First-principles data

GGA-PBEsol run on MnGaGe (space group P4/nmm), +1% (001) biaxial strain finished: (001) out-of-plane strain = -0.561 %
r²SCAN run on Pt6GaGe (space group I-42m), -0.8% biaxial strain in the (001) plane finished: (001) out-of-plane strain = 1.053 %
r²SCAN run on Ti5Ni3 (space group P4/mmm), +1.2% (001) biaxial strain finished: (001) out-of-plane strain = -1.876 %
r²SCAN run on Y2Pt2In (space group P4/mbm), +3% biaxial strain in the (001) plane finished: (001) out-of-plane strain = -2.724 %
GGA-PBEsol run on VFe8 (space group I4/mmm), +1.5% biaxial strain in the (001) plane (remark: doubtful) finished: (001) out-of-plane strain = -1.464 %
r²SCAN run on NiSiP2 (space group P-4m2), +0.5% (001) biaxial strain finished: (001) out-of-plane strain = -0.506 %
r²SCAN run on Np (space group P4/nmm), +2% (001) biaxial strain finished: (001) out-of-plane strain = -1.831 %
GGA-PBEsol run on Fe5PtCoNi3 (space group P4mm), -1.6% (001) biaxial strain finished: (001) out-of-plane strain = 1.927 %
r²SCAN run on WAl8 (space group I4/mmm), -1% (001) biaxial strain finished: (001) out-of-plane strain = 0.816 %
HSE run on zircon LuVO4, -1.5% (001) biaxial strain finished: (001) out-of-plane strain = 0.922 %
r²SCAN run on Mn2B (space group I4/mcm), +3% (001) biaxial strain finished: (001) out-of-plane strain = -2.131 %
HSE run on NaGaTe2 (space group P-4m2), +1% biaxial strain in the (001) plane finished: (001) out-of-plane strain = -0.819 %